GaSb with 45% GaAs, doped with 10^19.89 cm⁻³ Zn, grown at 700 °C with anion share 0.55; r2SCAN; log10 of the free hole concentration p in cm⁻³: 19.89; log10 of the compensating charge density in cm⁻³: 13.33; base-10 logarithm of the equilibrium solubility in cm⁻³: 20.68; chemical potential excess over saturation: -0.463 eV